Simulation summary

Ni2PdF6 (space group P42/mnm) by r²SCAN+U → rms displacement at 298 K (Ni, c) 0.073 Å, rms displacement at 298 K (Ni, perpendicular to c) 0.079 Å, rms displacement at 298 K (Pd, c) 0.073 Å, rms displacement at 298 K (Pd, perpendicular to c) 0.078 Å, rms displacement at 298 K (F, c) 0.090 Å, rms displacement at 298 K (F, perpendicular to c) 0.112 Å